{"compound": "BaPtIn2", "space_group": "Cmcm, #63", "system": "r²SCAN meta-GGA geometry, axes labelled b, c, a from longest to shortest", "method": "HSE06 + Boltzmann transport with a constant mean free path", "remark": "not checked against measurements", "orbital contribution to the transverse MR ratio (3-axis avg., B·λ = 100 T·nm) [%]": 1.4, "orbital contribution to the transverse MR ratio (3-axis avg., B·λ = 1000 T·nm) [%]": 36, "longitudinal orbital MR (three-axis average, field × mean free path = 100 T nm) [%]": 0.47, "longitudinal orbital MR (three-axis average, field × mean free path = 1000 T nm) [%]": 12}
{"compound": "K6ZnBi5", "space_group": "Pmmn", "system": "r2SCAN structure, axes a < c < b", "method": "PBEsol + Boltzmann transport with a constant mean free path", "remark": "not checked against measurements; without dispersion, so weakly bound layers or chains may lie too far apart; its Fermi surface is small, so slight doping could change this greatly", "orbital contribution to the transverse MR ratio (3-axis avg., B·λ = 100 T·nm) [%]": 2.2, "orbital contribution to the transverse MR ratio (3-axis avg., B·λ = 1000 T·nm) [%]": 120, "longitudinal orbital MR (three-axis average, field × mean free path = 100 T nm) [%]": 1.7, "longitudinal orbital MR (three-axis average, field × mean free path = 1000 T nm) [%]": 54}
{"compound": "Pd4S (tetrapalladium sulfide)", "space_group": "P-421c, #114", "system": "r²SCAN geometry", "method": "HSE06 + Boltzmann transport with a constant mean free path", "remark": "not checked against measurements", "orbital contribution to the transverse MR ratio (3-axis avg., B·λ = 100 T·nm) [%]": 1.4, "orbital contribution to the transverse MR ratio (3-axis avg., B·λ = 1000 T·nm) [%]": 38, "longitudinal orbital MR (three-axis average, field × mean free path = 100 T nm) [%]": 0.62, "longitudinal orbital MR (three-axis average, field × mean free path = 1000 T nm) [%]": 13}
{"compound": "LaCuPb", "space_group": "P63/mmc", "system": "r2SCAN structure", "method": "r2SCAN + Boltzmann transport with a constant mean free path", "remark": "not checked against measurements", "orbital contribution to the transverse MR ratio (3-axis avg., B·λ = 100 T·nm) [%]": 3.2, "orbital contribution to the transverse MR ratio (3-axis avg., B·λ = 1000 T·nm) [%]": 100, "longitudinal orbital MR (three-axis average, field × mean free path = 100 T nm) [%]": 0.51, "longitudinal orbital MR (three-axis average, field × mean free path = 1000 T nm) [%]": 9.7}
{"compound": "ZrCu2Cd", "space_group": "Fm-3m, #225", "system": "r²SCAN geometry", "method": "LAK + Boltzmann transport with a constant mean free path", "remark": "not checked against measurements", "orbital contribution to the transverse MR ratio (3-axis avg., B·λ = 100 T·nm) [%]": 0.91, "orbital contribution to the transverse MR ratio (3-axis avg., B·λ = 1000 T·nm) [%]": 48, "longitudinal orbital MR (three-axis average, field × mean free path = 100 T nm) [%]": 0.22, "longitudinal orbital MR (three-axis average, field × mean free path = 1000 T nm) [%]": 4.2}
{"compound": "PtPb3Bi", "space_group": "P42/mnm, #136", "system": "r²SCAN geometry", "method": "PBEsol + Boltzmann transport with a constant mean free path", "remark": "not checked against measurements; without dispersion, so weakly bound layers or chains may lie too far apart", "orbital contribution to the transverse MR ratio (3-axis avg., B·λ = 100 T·nm) [%]": 6.1, "orbital contribution to the transverse MR ratio (3-axis avg., B·λ = 1000 T·nm) [%]": 110, "longitudinal orbital MR (three-axis average, field × mean free path = 100 T nm) [%]": 2.8, "longitudinal orbital MR (three-axis average, field × mean free path = 1000 T nm) [%]": 34}
{"compound": "C15 LaNi2", "space_group": "Fd-3m, #227", "system": "r²SCAN geometry", "method": "r2SCAN+SOC + Boltzmann transport with a constant mean free path", "remark": "not checked against measurements", "orbital contribution to the transverse MR ratio (3-axis avg., B·λ = 100 T·nm) [%]": 0.53, "orbital contribution to the transverse MR ratio (3-axis avg., B·λ = 1000 T·nm) [%]": 33, "longitudinal orbital MR (three-axis average, field × mean free path = 100 T nm) [%]": 0.10, "longitudinal orbital MR (three-axis average, field × mean free path = 1000 T nm) [%]": 3.2}
{"compound": "BaCu2As2", "space_group": "I4/mmm, #139", "system": "r²SCAN geometry", "method": "LAK + Boltzmann transport with a constant mean free path", "remark": "not checked against measurements", "orbital contribution to the transverse MR ratio (3-axis avg., B·λ = 100 T·nm) [%]": 1.2, "orbital contribution to the transverse MR ratio (3-axis avg., B·λ = 1000 T·nm) [%]": 33, "longitudinal orbital MR (three-axis average, field × mean free path = 100 T nm) [%]": 0.41, "longitudinal orbital MR (three-axis average, field × mean free path = 1000 T nm) [%]": 8.4}
{"compound": "Zr2SbP", "space_group": "P63/mmc", "system": "r2SCAN structure", "method": "r2SCAN + Boltzmann transport with a constant mean free path", "remark": "not checked against measurements", "orbital contribution to the transverse MR ratio (3-axis avg., B·λ = 100 T·nm) [%]": 4.4, "orbital contribution to the transverse MR ratio (3-axis avg., B·λ = 1000 T·nm) [%]": 110, "longitudinal orbital MR (three-axis average, field × mean free path = 100 T nm) [%]": 2.6, "longitudinal orbital MR (three-axis average, field × mean free path = 1000 T nm) [%]": 33}
{"compound": "AuSn2", "space_group": "Pbca, #61", "system": "r2SCAN-relaxed structure, a < b < c", "method": "r2SCAN + Boltzmann transport with a constant mean free path", "remark": "not checked against measurements", "orbital contribution to the transverse MR ratio (3-axis avg., B·λ = 100 T·nm) [%]": 7.1, "orbital contribution to the transverse MR ratio (3-axis avg., B·λ = 1000 T·nm) [%]": 140, "longitudinal orbital MR (three-axis average, field × mean free path = 100 T nm) [%]": 3.1, "longitudinal orbital MR (three-axis average, field × mean free path = 1000 T nm) [%]": 35}
{"compound": "SrCa2In2Ge", "space_group": "Cmcm, #63", "system": "r2SCAN-relaxed structure, a < b < c", "method": "LAK + Boltzmann transport with a constant mean free path", "remark": "not checked against measurements", "orbital contribution to the transverse MR ratio (3-axis avg., B·λ = 100 T·nm) [%]": 0.75, "orbital contribution to the transverse MR ratio (3-axis avg., B·λ = 1000 T·nm) [%]": 30, "longitudinal orbital MR (three-axis average, field × mean free path = 100 T nm) [%]": 0.39, "longitudinal orbital MR (three-axis average, field × mean free path = 1000 T nm) [%]": 15}
{"compound": "B2 AuCd", "space_group": "Pm-3m, #221", "system": "r²SCAN geometry", "method": "r2SCAN+SOC + Boltzmann transport with a constant mean free path", "remark": "not checked against measurements; the lattice has imaginary phonons at 295 K in one or more functionals", "orbital contribution to the transverse MR ratio (3-axis avg., B·λ = 100 T·nm) [%]": 0.40, "orbital contribution to the transverse MR ratio (3-axis avg., B·λ = 1000 T·nm) [%]": 17, "longitudinal orbital MR (three-axis average, field × mean free path = 100 T nm) [%]": 0.20, "longitudinal orbital MR (three-axis average, field × mean free path = 1000 T nm) [%]": 6.9}